Within DFT (r2SCAN), the (100) surface of SnGe4O10 in P-1 is found to have a surface energy γ of 1.22 J/m2.